DFT results

compound, functional, ideal work of separation (W_sep) [J/m²], minimum distance across the interface d_min [Å], interface dipole [eV]
"Fddd SrN6(011) on I-42d CuGaSe2(101), fit 2", r²SCAN+rVV10, 0.435, 2.05, -0.996